{"formula": "Ca2In", "sg": "Cmcm", "xc": "r2SCAN meta-GGA", "remark": "doubtful: the cell's symmetry or starting geometry may have kept it from a lower structure", "maximum first-shell In–neighbour separation r_max [Å]": 3.856}
{"formula": "Au3InSb2", "sg": "Cmcm", "case": "ε_[100] = +2%, uniaxial", "xc": "r2SCAN meta-GGA", "maximum first-shell In–neighbour separation r_max [Å]": 2.887, "average lateral strain [%]": -0.780}